With LDA, we obtain for the point defect Ga_{Zn} in tetragonal ZnAgPd2 in P4/mmm (25% Ga) a density of electronic states g(E) within roughly 0.4 eV on either side of the Fermi level of 0.269 states/eV per atom. Calculations on tetragonal SnCuAg2Se4 (1 0 0) in I-42m (14.2 Å film) with r2SCAN yield a density of electronic states g(E) within roughly 0.2 eV on either side of the Fermi level of 0.499 states/eV per atom. Calculations on a neutral S vacancy in GaS in Pnnm (64-atom cell) with r2SCAN yield a mean outward displacement of first-shell atoms from the defect site of -0.382 Å and a maximum host-atom displacement Δr_max of 0.454 Å. Calculations on W3Cr in Fm-3m with PBEsol yield a bulk elastic modulus of 308 GPa. With HSE06, we obtain for a neutral Al-on-La antisite in La2Au3GaAl4 in P-4m2 (30-atom cell, from the pure elements) (remark: doubtful: it includes the strain energy of another functional's geometry) an energy of formation of 3.95 eV. With MACE-MPA-0+D3(BJ) (machine-learned potential), we obtain for Lu4Sc2IrO12 in P1 a volume per atom of 12.2 Å³ per atom. Calculations on hexagonal Al3PdTa2 in P6_3/mmc with PET-OMAD-S (machine-learned potential) (remark: without LO-TO splitting) yield a highest phonon wavenumber at q = 0 (without LO–TO splitting) of 520 cm^-1. With r2SCAN, we obtain for AlBNP in Pmc21 a cell parameter a of 3.228 Å, a cell length b of 5.721 Å and a cell parameter along the c axis of 5.015 Å. Calculations on tetragonal VLiO2 in I4_1/amd with BEEF-vdW yield a density of electronic states g(E) within roughly 0.4 eV on either side of the Fermi level of 0.503 states/eV per atom and a largest atomic spin magnetic moment of 1.612 μB. With PBEsol, we obtain for rhombohedral TaLa2LiO6 in R-3 (remark: doubtful) an electron band mass of 1.87 m0. Calculations on a sheet of InSbSe3 with PBEsol (remark: doubtful) yield a CBM depth below vacuum of 4.64 eV. Calculations on the point defect Ca_{Mg} in cubic IrRuMgGe in F-43m (1 in 8) with TM (remark: doubtful: it includes the strain energy of another functional's geometry) yield a ΔE_sub of 1.31 eV. Calculations on tetragonal ordered LaSe0.8S0.2 (1 0 0) in I4/mmm (8.5 Å film) with TASK (remark: doubtful) yield a density of electronic states g(E) within roughly 0.2 eV on either side of the Fermi level of 0.483 states/eV per atom. Calculations on hexagonal RhMg2Si (10-10) in P6_3/mmc (7.2 Å film) with HISS yield a computed E_g of 0.00 eV. Calculations on the point defect Va_{Cl}⁰ in trigonal SnAgCsCl6 in P312 (27-atom cell) with PBEsol yield a cell spin magnetic moment of 1 μB and a largest atomic spin magnetic moment of 0.227 μB. With PBEsol, we obtain for tetragonal In3Ge in I4/mmm an E_f of 0.10 eV/atom.